DFT results

With DFT (PBEsol), we obtain for diffusion of the interstitial N along the (112)[1-10] symmetric tilt grain boundary in θ-CuAl2 (remark: not checked against measurements; some host atoms leave their sites in the lowest form) a segregation energy from the same defect in bulk CuAl2 (negative if bound) of -0.13 eV.